DFT results

[ωB97X-D3(BJ)] the reactant complex of the gas-phase protolysis MoBr4 + (CH3)2NNH2 → Mo(CH3N(CH3)NH)Br3 + HBr, triplet: hydrogen–bromine distance for the bond that the reaction forms = 2.98 angstrom, Mayer bond order of the H–Br bond formed in the reaction = 0.00
[ωB97X-D3(BJ)] prereaction complex for gas-phase formation of Ta(OH)2Br3 and HBr from Ta(OH)Br4 and H2O by protonolysis, singlet state: hydrogen–bromine distance for the bond that the reaction forms = 2.78 angstrom, Mayer bond order of the H–Br bond formed in the reaction = 0.00